Calculations on PtCu3Al (Imm2) with r2SCAN+D3(BJ)-ATM yield a near-Fermi-level density of states (DOS, window half-width ≈ 0.2 eV) of 0.296 states/eV per atom.

Calculations on TaTiPtSe6 (Cm) with HSE yield a near-Fermi-level density of states (DOS, window half-width ≈ 0.2 eV) of 0.281 states/eV per atom.

Calculations on TaWPtS6 (Cm) with rev-vdW-DF2 (remark: doubtful: the average over energy may be far from the value at the Fermi level itself, and can even change the other way) yield a near-Fermi-level density of states (DOS, window half-width ≈ 0.2 eV) of 0.448 states/eV per atom.

With MS-PBEl, we obtain for Ir3CuAl4 (Pmmm) a near-Fermi-level density of states (DOS, window half-width ≈ 0.2 eV) of 0.372 states/eV per atom.

With LDA, we obtain for Zn3CuO4 (P-43m) (remark: doubtful: the average over energy may be far from the value at the Fermi level itself, and can even change the other way) a near-Fermi-level density of states (DOS, window half-width ≈ 0.2 eV) of 0.654 states/eV per atom.

With rev-vdW-DF2, we obtain for SnSi4C3Ge2 (Imm2) (+1% biaxial strain in the (100) plane, other dimensions held) a near-Fermi-level density of states (DOS, window half-width ≈ 0.2 eV) of 0.170 states/eV per atom, an elastic strain energy of 0.991 meV per atom and a ⟨σ_∥⟩ (tension positive) of 1.048 GPa.

Calculations on Ag2Zn3Al3 (R32) with HSEsol (remark: doubtful) yield a near-Fermi-level density of states (DOS, window half-width ≈ 0.2 eV) of 0.127 states/eV per atom.

With LDA, we obtain for Ti3Cu (Pm-3m) (+1% biaxial strain in the (110) plane) a near-Fermi-level density of states (DOS, window half-width ≈ 0.2 eV) of 1.625 states/eV per atom, a mean magnitude of the group velocity on the Fermi surface of 1.704 10⁵ m/s, an elastic strain energy of 0.455 meV per atom and a ⟨σ_∥⟩ (tension positive) of 0.787 GPa.

Calculations on Au5CoNi2 (I4/mmm) with GGA-PBEsol (remark: doubtful) yield a near-Fermi-level density of states (DOS, window half-width ≈ 0.2 eV) of 1.152 states/eV per atom.

With OFR2, we obtain for Ta3Ti3Ir2 (R32) (on the lattice of Zr3Ti3Ir2) a near-Fermi-level density of states (DOS, window half-width ≈ 0.2 eV) of 0.874 states/eV per atom.

Calculations on BaZn2Bi2 (P-3m1) with HSE yield a near-Fermi-level density of states (DOS, window half-width ≈ 0.2 eV) of 0.042 states/eV per atom.

Calculations on PtTa2Te6 (C2/m) with HSE12s yield a near-Fermi-level density of states (DOS, window half-width ≈ 0.2 eV) of 0.368 states/eV per atom.